First-principles data

Compound; Symmetry; System; Functional; Result
Ni2RhP; I-4; (001) surface; r2SCAN meta-GGA; E_vac − EF 5.0 eV
HfMoN2; P63/mmc; -; HSE06 hybrid DFT; mean atomic volume 11 Å^3/atom